First-principles data

Within WC, a (100)-oriented surface of monoclinic AuSn3Sb (space group P21/c) (film thickness 9.6 Å) is found to have a density of states within about 0.2 eV of the Fermi energy of 0.490 states/eV per atom.

Within r²SCAN, the point defect Si_Al in Ti2AlN MAX phase (Si doping level: 25%) is found to have an a of 2.975 angstrom, a unit-cell edge length c of 13.42 angstrom, an average bond length at the dopant site (12 nearest neighbors) of 2.815 angstrom and a lattice volume change on a per-atom basis of -1.575 %.

triclinic ScPd4Au5 (space group P-1) was studied in r2SCAN+SOC, where its density of states within about 0.2 eV of the Fermi energy equals 0.304 states/eV per atom.

monoclinic ordered Sc3Hf0.5Zr0.5O (space group Cm) was studied in r²SCAN, where its mean nearest-neighbour (NN) separation for zirconium equals 2.282 angstrom and its mean nearest-neighbour (NN) separation for hafnium equals 3.117 angstrom.

Pb substituting for Sb in Zr6VSb2 (space group P31m) (1 in 6) was studied in HSE, where its substitutional energy equals 1.35 eV.

Within HSE12s, MgLaRhSi2 (space group I-4m2) is found to have a density of states within about 0.4 eV of the Fermi energy of 0.343 states/eV per atom.

Within GGA-PBEsol, the neutral point defect Mg_Zn in tetragonal ordered Mg0.5Zn0.5Rh (space group P4/mmm) (32-atom simulation cell) is found to have a density of states within about 0.4 eV of the Fermi energy of 0.840 states/eV per atom.

The point defect Ga_Al in cubic Pt7Al (space group Fm-3m) (sublattice concentration 1/4) was studied in GGA-PBEsol, where its substitutional energy equals 0.89 eV.

Within r²SCAN, the neutral point defect Vac_Fe in triclinic FePO4 (space group P-1) (36-atom simulation cell) (remark: doubtful) is found to have a net μ_spin per cell of 6 μ_B and a maximum local spin moment of 3.955 μ_B.

The neutral point defect Vac_Nb in trigonal NbCoTe2 (space group P3m1) (36-atom simulation cell) was studied in DD-r2SCANH, where its calculated width of the largest electronic gap close to E_F equals 0.447 eV, its net μ_spin per cell equals 1 μ_B and its maximum local spin moment equals 1.309 μ_B.

The (001) surface of LaIrO4 (space group P21/c) (7.4 Å film) was studied in r²SCAN, where its average nearest-neighbor distance ⟨d_NN⟩ equals 1.996 angstrom, its extent of the slab's atomic coordinates along the surface normal equals 6.448 angstrom and its smallest interatomic separation equals 1.852 angstrom.

tetragonal Y2IrSi2 (space group P4/mbm) was studied in SevenNet-0 (machine-learned potential), where its cell volume per atom equals 19.3 Å3/atom.

Within r²SCAN, monoclinic La2BiSbO8 (space group C2) is found to have a cell volume per atom of 14.4 Å3/atom.

monoclinic ordered Zn0.5Hg0.5Te0.125S0.125Se0.75 (space group Pm) was studied in HISS, where its hole effective mass (harmonic mean over directions) equals 0.246 m_e and its enthalpy of mixing ΔH_mix from the R3m end members Zn2Hg2SSe3 and Zn2Hg2TeSe3 equals 1.149 meV atom⁻¹.

A (100)-oriented surface of orthorhombic ordered Cd0.6Hg0.4Te (space group Imm2) (film thickness 4.6 Å) was studied in HSE, where its electron affinity equals 3.30 eV.

Within r²SCAN, a (010)-oriented surface of triclinic AuGaTe3 (space group P-1) (film thickness 6.4 Å) is found to have an E_vac − E_VBM of 4.57 eV.

A (100)-oriented surface of orthorhombic WAg (space group Cmme) (film thickness 7.9 Å) was studied in r²SCAN, where its work function φ equals 3.98 eV.

The neutral point defect Pt_Nb in tetragonal Nb2PtNi (space group P4/mmm) (32-atom supercell, referenced to the pure elements) was studied in HSE (remark: doubtful: it includes the strain energy of another functional's geometry), where its formation energy equals -0.13 eV.

Within OFR2, the neutral point defect Au_Mg in rhombohedral MgScAu4Zn2 (space group R-3m) (32-atom simulation cell) is found to have a density of states within about 0.4 eV of the Fermi energy of 0.360 states/eV per atom.

Within r2SCAN+D4, the (010) surface of Al5NAs4 (space group Cm) (3.8 Å film) is found to have an E_vac − E_VBM of 5.82 eV.

cubic Nb3Mo5 (space group Im-3m) was studied in LDA, where its density of states within about 0.4 eV of the Fermi energy equals 0.579 states/eV per atom.

A (010)-oriented surface of monoclinic Cs2K2OsO4 (space group C2/m) (film thickness 9.6 Å) was studied in HSE, where its E_vac − E_VBM equals 3.19 eV.

Within r²SCAN, the point defect F_O (site 1 of 2) in rhombohedral Mn2InTaO6 (space group R3) (sublattice concentration 1/24) is found to have a substitutional energy of 1.18 eV.

Within LDA, a (11-20)-oriented surface of hexagonal ordered ScTe0.5Se0.5 (space group P63/mmc) (film thickness 9.7 Å) (remark: doubtful: it includes the strain energy of another functional's geometry) is found to have an E_surf of 1.07 J/m².

Within MACE-MPA-0 (machine-learned potential), a (0001)-oriented surface of rhombohedral Pt4B (space group R-3m) (film thickness 10.5 Å) is found to have an E_surf of 1.23 J/m².

Within PBEsol+DMFT, the neutral point defect Se_Co (4-fold site) in tetragonal Co5Se8 (space group I-4m2) (26-atom simulation cell) is found to have a largest screened d-shell local moment in the paramagnetic phase of 0.306 μ_B and a max. d-shell μ_inst of 1.523 μ_B.

tetragonal BaSnSO2 (space group P4/mmm) was studied in AM05, where its cell volume per atom equals 18.2 Å3/atom.

Within PBEsol+DMFT, tetragonal Hf3Ru4Fe (space group P4/mmm) is found to have a largest screened d-shell local moment in the paramagnetic phase of 2.930 μ_B and a max. d-shell μ_inst of 3.090 μ_B.

Within HSE, a (001)-oriented surface of monoclinic Cs2PuO2Cl4 (space group C2/m) (film thickness 5.9 Å) is found to have an electron affinity of 4.72 eV.

Within PET-MAD-S 1.6 (machine-learned potential), tetragonal Zr10AlSnSb4 (space group I422) is found to have a shear modulus (VRH average) of 52.00 GPa, an isotropic Young's modulus in the Voigt–Reuss–Hill (VRH) scheme of 133.6 GPa, a stiffness matrix element C11 of 190.7 GPa, a stiffness matrix element C12 of 77.40 GPa, a stiffness matrix element C13 of 59.79 GPa and a stiffness matrix element C33 of 163.0 GPa.

Within HSE, the neutral point defect Vac_Li (site 6 of 6) in triclinic Li6CuB4O10 (space group P1) (42-atom simulation cell) (remark: doubtful) is found to have a calculated width of the largest electronic gap close to E_F of 2.409 eV.

Within HSE, the neutral point defect Ar_i in gamma-Li3PS4 (32-atom simulation cell) is found to have a calculated width of the largest electronic gap close to E_F of 3.762 eV and a calculated electronic gap between occupied and empty levels of 3.762 eV.